| compound | case | theory | remark | adsorption energy (negative if bound) [eV] |
|---|---|---|---|---|
| RhCp(CO)2 adsorbed on Rh(211) precovered with 11.2 H per nm² | slab area 1.78 × 10⁻¹⁴ cm² per cell | r2SCAN+rVV10//rev-vdW-DF2 | the same calculation in rev-vdW-DF2 missed its lab check on clean surfaces; an adsorbate's ring lies on the surface, and has nearly left its metal; the slab's lower magnetic state isn't used | -4.30 |